DFT results

GaAs (F-43m) with Si replacing 1.56% of the As atoms (3.4×10²⁰ cm⁻³), without spin-orbit coupling, periodic arrangement of neutral dopant atoms, undoped bulk r2SCAN cell dimensions | TASK on r2SCAN geometries (remark: not checked against measurements) | number of mobile holes per impurity atom: 1
SiGe (F-43m) with In on 3.7% of the Si sites (8.7×10²⁰ cm⁻³), ordered alloy, periodic array of neutral dopants, at the undoped r2SCAN lattice, no spin-orbit coupling | TASK on r2SCAN geometries (remark: not checked against measurements) | number of mobile holes per impurity atom: 1
GaN (P63mc) at a doping level of 1.2×10²¹ cm⁻³ (2.78% substitution of Ga by Zn), without spin-orbit coupling, periodic arrangement of neutral dopant atoms, undoped bulk r2SCAN cell dimensions | TASK on r2SCAN geometries (remark: not checked against measurements; one dopant per cell can't show mixed charge states) | number of mobile holes per impurity atom: 1
Al-substituted 3C-SiC (F-43m, 0.926% of the Si sublattice, dopant concentration 4.5×10²⁰ cm⁻³), without spin-orbit coupling, periodic arrangement of neutral dopant atoms, undoped bulk r2SCAN cell dimensions | LAK on r2SCAN geometries (remark: not checked against measurements) | number of mobile holes per impurity atom: 1
4H-SiC (P63mc) with B on 2.08% of the Si sites (1.0×10²¹ cm⁻³), periodic array of neutral dopants, site beside 4 C (hexagonal), at the undoped r2SCAN lattice, site symmetry 3m, no spin-orbit coupling | HSE06 on r2SCAN geometries (remark: not checked against measurements; another form is close in energy, and other methods may prefer it) | number of mobile holes per impurity atom: 1
hexagonal 2H-WSe₂ (P63/mmc) with Se sites 1.56% occupied by As (5.0×10²⁰ dopants/cm³), ordered uncharged dopants in a bulk layered crystal, r2SCAN+rVV10-optimized lattice of the undoped material, spin-orbit effects ignored | r2SCAN on r2SCAN+rVV10 geometries (remark: not checked against measurements) | number of mobile holes per impurity atom: 1
Si3Ge (P-4m2) with Al on 0.694% of the Si sites (2.5×10²⁰ cm⁻³), ordered alloy, periodic array of neutral dopants, site beside 2 Si and 2 Ge, at the undoped r2SCAN lattice, site symmetry mm2, no spin-orbit coupling | LAK on r2SCAN geometries (remark: not checked against measurements; another form is close in energy, and other methods may prefer it) | number of mobile holes per impurity atom: 1
Ga-substituted 3C-SiC (F-43m, 1.56% of the Si sublattice, dopant concentration 7.6×10²⁰ cm⁻³), without spin-orbit coupling, periodic arrangement of neutral dopant atoms, undoped bulk r2SCAN cell dimensions | LAK on r2SCAN geometries (remark: not checked against measurements; one dopant per cell can't show mixed charge states) | number of mobile holes per impurity atom: 1
Nb-doped 2H-MoTe₂ (P63/mmc, 12.5% of Mo sites substituted, 1.6×10²¹ cm⁻³), ordered uncharged dopants in a bulk layered crystal, r2SCAN+rVV10-optimized lattice of the undoped material, spin-orbit effects ignored | TASK on r2SCAN+rVV10 geometries (remark: not checked against measurements) | number of mobile holes per impurity atom: 1
2H-WS2 (P63/mmc) with Ta on 2% of the W sites (3.7×10²⁰ cm⁻³), bulk layered crystal, periodic array of neutral dopants, at the undoped r2SCAN+rVV10 lattice, no spin-orbit coupling | r2SCAN on r2SCAN+rVV10 geometries (remark: not checked against measurements) | number of mobile holes per impurity atom: 1
SiGe (F-43m) with Tl replacing 3.12% of the Ge atoms (7.3×10²⁰ cm⁻³), ordered alloy, periodic dopants in charge state q = 0, undoped lattice parameters from r2SCAN, w/o SOC | TASK on r2SCAN geometries (remark: not checked against measurements) | number of mobile holes per impurity atom: 1
2H-WS2 (P63/mmc) with P on 6.25% of the S sites (2.3×10²¹ cm⁻³), bulk layered crystal, periodic array of neutral dopants, at the undoped r2SCAN+rVV10 lattice, no spin-orbit coupling | r2SCAN on r2SCAN+rVV10 geometries (remark: not checked against measurements) | number of mobile holes per impurity atom: 1